Calculated properties

Q: What does r²SCAN+rVV10 give for trigonal Pt-In compound Pt2In3 [No. 164]?
A: The shear modulus of elasticity is 49 GPa and the Young's modulus is 131 GPa.

Q: What does r2SCAN give for hexagonal V4InAlC2 (vanadium indium aluminum carbide) [No. 187]?
A: The minimum over directions of the r2SCAN phonon-limited resistivity ρ at 300 K is 20.09 micro-ohm cm.

Q: What does phonons alone in PBEsol, with the spins held in order, at 300 K give for cubic Co2VGe (cobalt vanadium germanide) [No. 225]?
A: The phonon-limited electron mean free path at 300 K is 1.3 nm and the intrinsic (phonon-limited) resistivity ρ at 300 K is 98.66 micro-ohm cm.

Q: What does r²SCAN+rVV10 give for SrZnCl4 [I41/a]?
A: The κ_lat along the a axis at 300 K from the phonon Boltzmann equation in r2SCAN is 1.57 W/m-K, the lattice thermal cond. κ_latt ∥ b (T = 300 K, r2SCAN, Boltzmann eq.) is 1.57 W/m-K, the c-axis phonon thermal conductivity κph at T = 300 K (Boltzmann transport equation, r²SCAN meta-GGA) is 1.29 W/m-K, the r2SCAN BTE mean free path Λ50 at 50% thermal conductivity accumulation at 300 K is 17.4 nm, the direction-averaged phonon thermal conductivity of the isotopically pure crystal at 300 K from the Boltzmann transport equation with r2SCAN is 1.49 W/m-K and the proportion of heat-carrying phonon scattering due to four-phonon interactions in an r2SCAN BTE calculation at 300 K is 12.0 %.